Calculated properties

r2SCAN gives Si3N4 in P31c, trigonal (α-Si3N4-type structure, in shear on (0001) along [-12-10], other stresses relaxed) (remark: the indices depend on the axes' setting, which may be turned 180° about c from the usual one) an initial shear modulus of 136 GPa.
r2SCAN predicts that WC in P-6m2 (WC-type structure, in shear on (10-11) along [-12-10], other stresses relaxed) has an initial shear modulus of 274 GPa.
r2SCAN gives Ge3N4 in P63/m (β-Si3N4-type structure, in shear on (01-10) along [0001], other stresses relaxed) an initial shear modulus of 72 GPa.